[r2SCAN+U+rVV10] monoclinic Cs2InTiI6 (C2/m): hole effective mass m_h* at 3° from the (100) normal = 0.57 m₀, hole mass along the b-axis = 0.64 m₀, hole effective mass at 3 degrees from the crystallographic c direction = 0.87 m₀
[r2SCAN+rVV10] orthorhombic Au2SiS3 (Cmc21): c-axis hole mass m_h,c = 0.42 m₀, m_h* (∥ a) = 0.67 m₀, hole mass along the b-axis = 1.4 m₀
[r2SCAN meta-GGA] monoclinic Ag2HgSiSe2S2 (C2): hole mass along the b-axis = 0.68 m₀, c-axis hole mass m_h,c = 0.77 m₀, effective mass of holes normal to the (100) plane = 5.7 m₀
[r2SCAN meta-GGA] Rb2BaOsO6 (R-3): effective hole mass parallel to the ab plane = 5.1 m₀, c-axis hole mass m_h,c = 4.9 m₀
[r2SCAN+U+rVV10] monoclinic MgVBr4 (P2/m): hole mass along the b-axis = 7.0 m₀, m_h* (4° from a) = 8.3 m₀, hole effective mass at 4 degrees from the direction perpendicular to the ab plane = 21 m₀
[r2SCAN meta-GGA] tetragonal sodium tetrathiophosphate: effective hole mass parallel to the ab plane = 1.5 m₀, c-axis hole mass m_h,c = 1.3 m₀
[r2SCAN+U] trigonal ZnCoMnF6 (P-31c): effective hole mass parallel to the ab plane = 5.8 m₀, c-axis hole mass m_h,c = 2.5 m₀
[r2SCAN+U] monoclinic TaMo2O8 (Cm): m_h* (8° from a) = 2.0 m₀, hole mass along the b-axis = 3.3 m₀, hole effective mass at 8 degrees from the direction perpendicular to the ab plane = 7.4 m₀
[r2SCAN+rVV10] monoclinic Rb2Ag2NpTe4 (C2/m): hole mass along the b-axis = 0.36 m₀, m_h* (2° from a) = 4.7 m₀
[r2SCAN meta-GGA] hexagonal yttrium oxide sulfide: effective hole mass parallel to the ab plane = 0.80 m₀, c-axis hole mass m_h,c = 6.6 m₀
[r2SCAN+rVV10] TiP2Se6 (R3): effective hole mass parallel to the ab plane = 1.2 m₀, c-axis hole mass m_h,c = 5.2 m₀
[r2SCAN meta-GGA] monoclinic Tl3Ca2SbO6 (C2/m): hole effective mass at 4 degrees from the crystallographic c direction = 0.50 m₀, hole effective mass m_h* at 4° from the (100) normal = 1.6 m₀, hole mass along the b-axis = 4.0 m₀
[r2SCAN+rVV10] hexagonal caesium antimony iodide (P63/mmc): effective hole mass parallel to the ab plane = 1.5 m₀, c-axis hole mass m_h,c = 1.3 m₀
[r2SCAN meta-GGA] monoclinic Na2CdThS4 (P2/m): hole eff. mass (6° from [101]) = 0.66 m₀, hole mass along the b-axis = 1.3 m₀, hole eff. mass (4° from [10−1]) = 2.7 m₀
[r2SCAN meta-GGA] tetragonal Sr2AgCuSe2F2 (P-4m2): effective hole mass parallel to the ab plane = 0.74 m₀
[r2SCAN+rVV10] triclinic C13H8Br2ClNO (P-1): hole eff. mass (20° from [1−10]) = 4.1 m₀, hole eff. mass (9° from [110]) = 8.7 m₀, hole effective mass at 16 degrees from the direction perpendicular to the ab plane = 18 m₀